Task: estimate the r2SCAN result for tetragonal TiTaVRh (P4mm, No. 99).
Answer: absorptive part of the interband relative permittivity at 3 eV 17 and absorptive part of the interband relative permittivity at 5 eV 13

Q: What does r2SCAN give for Nb3Ru3Ge2Si (P31m)?
A: The absorptive part of the interband relative permittivity at 3 eV is 20 and the absorptive part of the interband relative permittivity at 5 eV is 10.

Task: estimate the r2SCAN result for rhombohedral Y4Ag3In (R-3m, No. 166).
Answer: absorptive part of the interband relative permittivity at 0.5 eV 55, absorptive part of the interband relative permittivity at 0.75 eV 26, absorptive part of the interband relative permittivity at 1 eV 16, absorptive part of the interband relative permittivity at 1.25 eV 14, absorptive part of the interband relative permittivity at 1.5 eV 13 and absorptive part of the interband relative permittivity at 2 eV 11

Task: estimate the r2SCAN result for Ba2Au6SnSb (C2/m).
Answer: absorptive part of the interband relative permittivity at 0.5 eV 84, absorptive part of the interband relative permittivity at 0.75 eV 44, absorptive part of the interband relative permittivity at 1 eV 28, absorptive part of the interband relative permittivity at 1.25 eV 25, absorptive part of the interband relative permittivity at 1.5 eV 20 and absorptive part of the interband relative permittivity at 2 eV 12

Task: estimate the r2SCAN result for hexagonal ordered Hf0.5Ti0.5P (P-6m2, No. 187).
Answer: absorptive part of the interband relative permittivity at 0.5 eV 54, absorptive part of the interband relative permittivity at 0.75 eV 44, absorptive part of the interband relative permittivity at 1 eV 37, absorptive part of the interband relative permittivity at 1.25 eV 30, absorptive part of the interband relative permittivity at 1.5 eV 27 and absorptive part of the interband relative permittivity at 2 eV 19

Q: What does r2SCAN give for orthorhombic Y2CoGe (Amm2, No. 38)?
A: The absorptive part of the interband relative permittivity at 0.5 eV is 27, the absorptive part of the interband relative permittivity at 0.75 eV is 25, the absorptive part of the interband relative permittivity at 1 eV is 29, the absorptive part of the interband relative permittivity at 1.25 eV is 22, the absorptive part of the interband relative permittivity at 1.5 eV is 22 and the absorptive part of the interband relative permittivity at 2 eV is 17.

Q: What does r2SCAN give for orthorhombic Fe2Co (Cmmm, No. 65)?
A: The absorptive part of the interband relative permittivity at 3 eV is 16 and the absorptive part of the interband relative permittivity at 5 eV is 5.3.

Q: What does r2SCAN give for Ru2Ir (C2/m)?
A: The absorptive part of the interband relative permittivity at 0.5 eV is 72, the absorptive part of the interband relative permittivity at 0.75 eV is 51, the absorptive part of the interband relative permittivity at 1 eV is 45, the absorptive part of the interband relative permittivity at 1.25 eV is 36, the absorptive part of the interband relative permittivity at 1.5 eV is 40 and the absorptive part of the interband relative permittivity at 2 eV is 45.

Task: estimate the r2SCAN result for orthorhombic SrCu2GaSi (Imm2, No. 44).
Answer: absorptive part of the interband relative permittivity at 0.5 eV 20, absorptive part of the interband relative permittivity at 0.75 eV 24, absorptive part of the interband relative permittivity at 1 eV 16, absorptive part of the interband relative permittivity at 1.25 eV 18, absorptive part of the interband relative permittivity at 1.5 eV 19 and absorptive part of the interband relative permittivity at 2 eV 17

Q: What does r2SCAN give for tetragonal BaV2P2 (I4/mmm, No. 139)?
A: The absorptive part of the interband relative permittivity at 0.5 eV is 22, the absorptive part of the interband relative permittivity at 0.75 eV is 26, the absorptive part of the interband relative permittivity at 1 eV is 31, the absorptive part of the interband relative permittivity at 1.25 eV is 21, the absorptive part of the interband relative permittivity at 1.5 eV is 15 and the absorptive part of the interband relative permittivity at 2 eV is 11.

Task: estimate the r2SCAN result for tetragonal Cu3SiS4 (I-42m, No. 121).
Answer: absorptive part of the interband relative permittivity at 0.5 eV 16, absorptive part of the interband relative permittivity at 0.75 eV 6.7, absorptive part of the interband relative permittivity at 1 eV 3.1, absorptive part of the interband relative permittivity at 1.25 eV 1.3, absorptive part of the interband relative permittivity at 1.5 eV 0.95 and absorptive part of the interband relative permittivity at 2 eV 0.39

Task: estimate the r2SCAN result for L12 FePd3.
Answer: absorptive part of the interband relative permittivity at 3 eV 14 and absorptive part of the interband relative permittivity at 5 eV 5.1